DFT results

| compound | space group | system | functional | remark | electron work function [eV] |
|---|---|---|---|---|---|
| SrAg2GaGe | I4mm | (100) surface, 4.5 Å film | r2SCAN meta-GGA | - | 3.69 |
| ScPd5Zn4 | P4/mmm | (110) surface, 4.5 Å film | DFT (PBEsol) | - | 4.32 |
| TiPt5 | - | (100) slab, ~10 Å thick, outermost Pt replaced by Ir | HSE06 hybrid DFT | - | 5.32 |
| Mn3N2 | R-3c | (0001) facet, 9.1 Å thick film | AM05 | doubtful: the result may owe much to the strain of another method's geometry | 4.83 |